Computed values

1. hydroxylated wurtzite ZnO(10$\bar{1}$0) with 3.0 terminal OH, 3.0 bridging OH and 3.0 H$_2$O per nm², C atom (in CHO2; bonded to H and 2 O) of reacted HCOOH (split into CHO2 (on Zn) and H (on O)), coverage 0.75 per nm²: r2SCAN on r2SCAN+rVV10 geometries (remark: other products may be lower; less sure, as electrons probably drifted into a level that the hole pulls down) final-state partial charge on C from Bader analysis, including the charge of the core hole 0.49 e, change in adsorbate Bader electron population from the ground state to the core-hole state (overestimates electron transfer) 0.35
2. α-Al$_2$O$_3$ (space group #167), nitrogen–copper complex (N$_{O}$–Cu$_{i}$), charge -1, spin 1/2, about C1 symmetry, nucleus: O with 4 Al at 1.85 to 2.00 Å, 1.9 Å from the atom with the most spin: HSE06 (remark: this charge is never the stable one) principal component of A(¹⁷O) with the smallest absolute value -31.0 MHz, principal component of A(¹⁷O) with the second-largest magnitude -31.1 MHz, principal component of A(¹⁷O) with the largest absolute value -38.2 MHz, core-polarisation term of the isotropic ¹⁷O HFCC 1.09 MHz
3. bixbyite Y$_2$O$_3$, substitutional silicon on the yttrium site, on the Y site with 6 O neighbours at a mean 2.28 Å, net spin 1 μB at charge 0 and 0 μB at charge -1, in a metastable form at charge 0: r2SCAN + one-dimensional multiphonon theory with HSE06 coupling (remark: it has rearranged away from the named sites; one charge is never the lowest (negative U); the host also self-traps holes; from an extrapolated curve; other routes probably dominate; such values missed their lab check badly, and real capture can be far faster) direct nonradiative multiphonon hole capture cross section at room temperature, initial charge state -1 2.1e-20 cm²
4. wz-ZnO:Na,B with 16.7% Na and 16.7% B as percentages of all cation sites, stress-free, one quasi-random Zn32Na8B8O48 cell: r²SCAN (remark: not checked against measurements) ε$_{11}$^S (static, ⊥ c) 9.38, static dielectric constant parallel to c at constant strain, ε$_∥$^S 9.52